{"compound": "CsRbInBiI6", "space_group": "F-43m", "method": "DFT-HSE06", "remark": "doubtful: the cell and its end members may not have kept one structure", "formation energy referenced to the Fm-3m phases of Cs2InBiI6 and Rb2InBiI6 [meV/atom]": 0.065}